formula & space group & method & result \\
\hline
GaO & Pnnm & rev-vdW-DF2 & ρ 4.89 g/cm^3 \\
Li$_2$SnH$_6$ & P4$_2$/mnm & DFT (r2SCAN) & ρ 2.59 g/cm^3; energy of cohesion 2.27 eV per atom \\
Pt2ZnAl & I4/mmm & DFT (r2SCAN) & ρ 14.11 g/cm^3; signed distance to the hull of all other phases (positive above) 27 meV per atom; energy of cohesion 4.96 eV per atom; DOS at the Fermi level 0.20 per eV per atom \\
Ba6NiBi2 & Amm2 & DFT (r2SCAN) & ρ 5.63 g/cm^3; signed distance to the hull of all other phases (positive above) 122 meV per atom; energy of cohesion 2.94 eV per atom; DOS at the Fermi level 0.25 per eV per atom \\